Simulation summary

1. CuPN2 in I-42d, Be substituting for Cu, 1 in 8: r2SCAN energy of substitution 0.85 eV
2. Hf₅Nb₃CN₇ in #6, neutral missing Nb atom (v_Nb) (site 2 of 3), vs. pure elements, 32 atoms/cell: HSE06 (remark: doubtful: it includes the strain energy of another functional's geometry) E_form 1.85 eV
3. WRh3 in Pmmn, (100) surface, 4.3 Å film: r²SCAN+SOC N(E) within ~0.2 eV of E_F 1.291 states/eV per atom
4. YPd₃Au₄(100) surface in #139, thickness t = 10.2 Å: PBEsol N(E) within ~0.2 eV of E_F 0.470 states/eV per atom
5. LaH₂Cl, neutral missing Cl atom (v_Cl) in a sheet, 72 atoms per supercell: HSE06 (remark: doubtful) VBM depth below vacuum 4.59 eV
6. YAlSi2 in P-3m1, (10-11) surface, 6.7 Å film: r2SCAN surface formation energy 1.45 J/m^2
7. IrAs₃ in #204, substitutional Os impurity at the Ir site (Os_Ir), 1 in every 8 substituted: r2SCAN energy of substitution 1.40 eV
8. Sc₅As₄Se(010) surface in #71, thickness t = 5.4 Å: r2SCAN N(E) within ~0.2 eV of E_F 0.367 states/eV per atom
9. FePd₂Cu in #123: EAM (force field) (remark: doubtful: it relaxed to a cell whose proportions differ from the given one's by over 8%) bulk modulus K 165 GPa
10. BeCd₂Zn₅Te₈ in #160, neutral missing Te atom (v_Te) (site 6 of 8), vs. pure elements, 48 atoms/cell: PBEsol E_form 3.30 eV
11. ordered Zr₀.₆Ti₀.₄N in #139, neutral Zr-on-Ti antisite defect (Zr_Ti), 50 atoms per supercell: PBEsol N(E) within ~0.4 eV of E_F 0.389 states/eV per atom
12. BaSr₂CrF₈ in #2: HISS magnetization M 0.33 Bohr magnetons per atom
13. BaAu₃Bi₃ in #176, neutral Ba-on-Bi antisite defect (Ba_Bi), vs. pure elements, 28 atoms/cell: PBEsol E_form -1.52 eV
14. Ti₆Al₂P in #189: PBEsol volume 15.9 Å3/atom
15. Hf₃C₂Sb in #194, neutral native Hf interstitial (Hfᵢ), 36 atoms per supercell: r2SCAN maximum atomic displacement in the host lattice 2.330 Å
16. MnFe₃PtNi₃ in #44: PBEsol (remark: without LO-TO splitting) highest phonon wavenumber at q = 0 (without LO–TO splitting) 291 cm⁻¹
17. PbCd₅S₃Se₃ in #8, neutral missing S atom (v_S) (next to 2 Cd and 2 Pb), vs. pure elements, 36 atoms/cell: r2SCAN E_form 2.09 eV
18. SnSi7Ge8 in P-42m, neutral Ge-on-Si antisite (site 4 of 4), 32-atom cell, from the pure elements: PBEsol+SOC (remark: doubtful: it includes the strain energy of another functional's geometry) E_form -0.01 eV
19. V₂MoB₄ in #71: PET-OMat-S (machine-learned potential) bulk modulus K 275 GPa
20. Sc₂TiNbGe₂(001) surface in #115, thickness t = 14.6 Å: PBEsol surface formation energy 1.06 J/m^2
21. Y₃AuZn₂Al₂Ga in #38: MACE-MPA-0 (machine-learned potential) ΔE_f -0.60 eV atom⁻¹
22. matlockite-type CaHCl, neutral missing Cl atom (v_Cl), vs. pure elements, 48 atoms/cell: PBEsol E_form 4.27 eV
23. MnFe₂Ni₃(010) surface in #38, thickness t = 5.2 Å: HISS N(E) within ~0.2 eV of E_F 0.287 states/eV per atom, maximum site-projected spin moment 4.292 μB
24. Ti₂Te₃ in #12: PET-OMat-S (machine-learned potential) volume 24.9 Å3/atom
25. Cr3CN in Cmcm: PBEsol volume 8.6 Å3/atom
26. Ta₃Cr in #123, neutral interstitial B (Bᵢ), 32 atoms per supercell: BLYP N(E) within ~0.4 eV of E_F 1.058 states/eV per atom
27. NbRh3 in Pm-3m, (311) surface, 4.6 Å film: HSE06 calculated E_g 0.00 eV
28. NbPtGe(11-20) surface in #187, thickness t = 10.8 Å: r2SCAN N(E) within ~0.2 eV of E_F 0.601 states/eV per atom
29. ScRh₃Si₇ in #167, substitutional Zn impurity at the Si site (Zn_Si) (9-fold site), 1 in every 28 substituted: PBEsol energy of substitution 0.47 eV
30. NpCo₂ in #227, neutral missing Np atom (v_Np), 24 atoms per supercell: PBEsol (remark: doubtful) N(E) within ~0.4 eV of E_F 2.001 states/eV per atom, spin polarisation near the Fermi level 57.94 %, M_tot per cell 12.38 μB, maximum site-projected spin moment 2.668 μB
31. 3R-GaSe, substitutional Li impurity at the Se site (Li_Se) (site 2 of 2), 1 in every 14 substituted: rVV10 (remark: doubtful) M_tot per cell 0.322 μB, maximum site-projected spin moment 0.024 μB
32. Sr₂NF(001) surface in #227, thickness t = 5.3 Å: PBEsol VBM depth below vacuum 2.33 eV